With non-SCC DFTB (tight binding), we obtain for 2H-SiC a relative energy vs. the R3m polymorph of 11.54 meV per atom.